## CuAuB2S4 [P1]
HSE06 hybrid DFT results
remark: doubtful: it includes the strain energy of another functional's geometry
energy of mixing ΔE_mix (reference states: CuBS2 and AuBS2, both in space group P21): 5.179 meV/atom